Calculated properties

amorphous InGaZnO4 (cooled at 270 K/ps), Zn atom (neighbours O at 1.91, 1.96, 2.00 and 2.08 Å; nearest metal Zn at 2.89 Å; 2.42 Å from the defect) at an O vacancy (charge +2; the missing O was bonded to 1 In, 1 Ga and 2 Zn; nearest metals In at 2.4 Å, Zn at 2.4 Å, Ga at 2.6 Å, Zn at 3.0 Å and Zn at 3.2 Å) by r²SCAN (remark: not checked against measurements; a learned potential made the glass; without the cell's charged background, about 0.2 eV higher per unit of positive charge; with the core hole its sign may differ) -> initial-state ΔBE(Zn 1s) vs. the Zn mean in the defect-free film 0.41 eV, ΔE<sub>B</sub>(Zn 1s, initial state) with respect to the same site in the defect-free cell 0.46 eV